Calculated properties

| formula | case | method | remark | onset energy of the oxygen K-edge NEXAFS spectrum at the 0.25 Mb level [eV] | absorption-weighted mean photon energy ⟨E⟩ at the O K edge from 528 to 548 eV [eV] | energy of the 1st of 2 peaks in the oxygen K-edge X-ray absorption spectrum [eV] | energy of the 2nd of 2 peaks in the O K-edge XANES [eV] |
|---|---|---|---|---|---|---|---|
| amorphous In-Ga-Zn oxide (In:Ga:Zn = 1:4:1) | O atom (neighbours Ga at 1.93 Å (which has 5 O), Zn at 1.98 Å (4 O), Ga at 1.98 Å (5 O), Ga at 2.05 Å (5 O)), defect-free, quenched sample 7, 1 eV broadening, energy scale calibrated to ZnO's measured peak | r2SCAN with half a core hole | such values missed their lab check; a learned potential made the glass | 533.06 | 539.41 | 534.8 | 540.3 |